Computed values

Ta (elemental tantalum) in P42/mnm, bound vacancy–helium pair, the lowest of the inequivalent Ta sites, vacancies in equilibrium, under 1 bar of He, if no compound forms | PBEsol on rescaled r2SCAN geometries (remark: not checked against measurements) | log10 of the helium solubility (atoms per host atom) at 100 °C -69.8 | log10 of the helium solubility (atoms per host atom) at 400 °C -41.5 | log10 of the helium solubility (atoms per host atom) at 800 °C -28.3